Computed values

formula	symmetry	method	result
Y3InSe	Pnma	r2SCAN+rVV10	average QTAIM atomic volume of Y 20.4 Å3; average QTAIM atomic volume of In 44.4 Å3; average QTAIM atomic volume of Se 30.6 Å3
Ra2MnPuO6	Fm-3m	r2SCAN+U	average QTAIM atomic volume of Ra 24.2 Å3; average QTAIM atomic volume of Mn 7.1 Å3; average QTAIM atomic volume of Pu 15.2 Å3; average QTAIM atomic volume of O 12.7 Å3